Calculated properties

| compound | system | functional | remark | core-level O 1s binding-energy shift (relative to its element's mean in the defect-free film) [eV] |
|---|---|---|---|---|
| amorphous InGaZnO4 of low density (5.24 g/cm³) | O atom (of a hydroxyl; neighbours In at 2.22 Å (which has 5 O), In at 2.25 Å (6 O), In at 2.30 Å (5 O); H at 0.969 Å; 0.97 Å from the defect) at interstitial H (charge +1; as a hydroxyl; nearest metals In at 2.6 Å, In at 2.7 Å, In at 2.7 Å, Zn at 2.7 Å and Zn at 3.6 Å) | LAK ΔSCF on r2SCAN geometries | a learned potential made the glass; without the cell's charged background, about 0.2 eV higher per unit of positive charge | 1.96 |